First-principles data

- dried amorphous SiO2 surface exposing strained silicon atoms and bearing 1.4 free OH groups per square nanometer, band of the rock of CH3 bonded to Si (the highest in wavenumber of 3 such; 3 modes per cell) at the reacting site after the step O-H* + SiMe3(NMe2) → O-SiMe3* + HNMe2, in-plane cell area of 1.5 nm²: rev-vdW-DF2 (remark: not checked against measurements; one small patch, and a learned potential made the glass; the product may have lower forms) infrared intensity (per cell, field normal to the surface) 69 km/mol
- clean Si(111)-2×2 with adatoms, band of the bend of SiH bonded to four Si (2 modes per cell) at the reacting site after the step SiH3CH3(g) → SiH2CH3* + H* (at an adatom and the nearest rest atom (bare Si and bare Si)), in-plane cell area of 1.5 nm²: r2SCAN+rVV10 (remark: not checked against measurements; this method's intensities are noisy on Si and Ge, and weak ones by twofold or more; the product may have lower forms) infrared intensity (per cell, field normal to the surface) 0.0 km/mol
- hydroxylated (-111) surface of monoclinic HfO2 with 2.3 terminal OH/nm² and 2.3 bridging OH/nm², band of the Mo-Cl stretch of Cl bonded to Mo (mixed with the skeletal bend at Hf bonded to seven O; 2 modes per cell) at the reacting site after the step O-H* + MoO2Cl2 → O-MoO2Cl* + HCl, in-plane cell area of 1.3 nm²: rev-vdW-DF2 (remark: not checked against measurements; the product may have lower forms; less sure, as it couples to atoms that were held) infrared intensity (per cell, field normal to the surface) 120 km/mol
- β-Si3N4(0001) functionalized with NH2 at 6.0/nm² and NH at 6.0/nm², band of the skeletal bend at CH bonded to two C and Hf (the lower in wavenumber of 2 such; 2 modes per cell) at the reacting site after the step N-H* + HfCp(NMe2)3 → N-Hf(C5H5)(NMe2)2* + HNMe2, in-plane cell area of 1.5 nm²: PBEsol (remark: not checked against measurements; the product may have lower forms; rough, from few k-points) infrared intensity (per cell, summed over both in-plane directions) 3.0 km/mol
- hydroxylated α-Al2O3(0001) surface with 5.1 terminal and 5.1 bridging OH groups per nm², band of the antisymmetric Al-O stretch of OH bonded to three Al (mixed with the skeletal bend at OH bonded to three Al; bend of OH bonded to Al; 7 modes per cell), in-plane cell area of 1.4 nm²: rev-vdW-DF2 (remark: not checked against measurements) infrared intensity (per cell, field normal to the surface) 2.0 km/mol
- NH2/H-terminated AlN(10-10) (one NH2 on each surface Al, one H on each surface N), band of the bend of NH bonded to three Al (the 3rd highest in wavenumber of 3 such; 2 modes per cell) at the reacting site after the step N-H* + HfCl4 → N-HfCl3* + HCl, in-plane cell area of 0.9 nm²: PBEsol (remark: not checked against measurements; the product may have lower forms) infrared intensity (per cell, field normal to the surface) 7.4 km/mol